Simulation summary

[rev-vdW-DF2] reaction Ir(C2H4)2(acac)* + H* → Ir(C2H4)2* + Hacac* on Ir(100), Hacac: acetylacetone (enol), acac: acetylacetonate (remark: this method missed its lab check; the saddle is only one stage's, and another may be higher; DFT didn't follow the whole path; an earlier saddle may be higher): reaction barrier referenced to the separately adsorbed reactants = 0.91 eV
[optB88-vdW//rev-vdW-DF2] reaction Rh(EtCp)(cod)* + H* → Rh(cod)* + EtCpH* on Rh(111) precovered with 10.2 H per nm², 1.57 nm² cell, EtCpH: 1-ethylcyclopentadiene, cod: 1,5-cyclooctadiene (remark: the same calculation in rev-vdW-DF2 missed its lab check on clean surfaces' barriers; the barrier may be too high, as the path starts above the reactants' lowest state; the path may rise further; a lower path may have been missed; only an estimate, as no saddle converged): reaction barrier referenced to the separately adsorbed reactants = 1.31 eV